Simulation summary

bare Cu(111) versus amorphous SiO2 with 4.1 OH per nm², initial uptake of HfCl4 after the inhibitor pyrrole (100 Pa; a full layer wherever it stays), precursor at 10 Pa; transition-state theory on optB88-vdW//r²SCAN+rVV10 (no better than guessing on published processes) (remark: r2SCAN+rVV10 missed its lab check on sticking probabilities; first steps on ideal surfaces, not a film's selectivity; one patch of a glass that a learned potential made; the limits are for a further step that takes 1 s or no time; the slab has a lower form; this approach missed its lab check on selectivity; uptake on Cu(111) is rough; uptake on SiO2 is rough); lower bound on the base-10 logarithm of the uptake rate on Cu(111) relative to SiO2 at 150 °C -8.1; lower bound on the base-10 logarithm of the uptake rate on Cu(111) relative to SiO2 at 250 °C -9.6; lower bound on the base-10 logarithm of the uptake rate on Cu(111) relative to SiO2 at 350 °C -10.5; upper bound of log_10(r_Cu(111)/r_SiO2), r = uptake rate, at 150 °C 0.0; upper bound of log_10(r_Cu(111)/r_SiO2), r = uptake rate, at 250 °C 0.0; upper bound of log_10(r_Cu(111)/r_SiO2), r = uptake rate, at 350 °C 0.0